Simulation summary

1. capacitor stack at 0 V (film: wurtzite Ga0.67Sc0.33N (0001), both electrodes: Ti-terminated TiB2 (0001)), 8 cation planes thick, ordered alloy with zigzag chains of the rarer cation, AlB2-type TiB2 strained to fit the film, single domain, at the interface that the polarization points toward: r2SCAN+rVV10 (remark: not checked against measurements; the electrode is strained by up to 5.3%; an interface reacted; the film reconstructed here) N_contacts/A for N(film)–Ti(electrode) 31.7 per nm², shortest N(film)–Ti(electrode) distance 2.05 angstrom, average N(film)–Ti(electrode) bond length 2.07 angstrom, N_contacts/A for Ga(film)–Ti(electrode) 14.1 per nm², shortest Ga(film)–Ti(electrode) distance 2.58 angstrom, average Ga(film)–Ti(electrode) bond length 2.86 angstrom